We ran optB86b-vdW on a bilayer of α-In2Se3-type Al2Te3 (fourfold side down) on α-In2Se3-type Al2Te3 (fourfold side up) midway between AcBbA BcCaB and AcBbA CaAbC stacking (sites lettered from the bottom, anions in capitals) (remark: not checked against measurements; sensitive to the choice of valence shells) and found that its stacking energy relative to AcBbA BcCaB is 19.49 meV per unit cell and its interlayer spacing d (between the facing atomic planes) is 3.621 Å.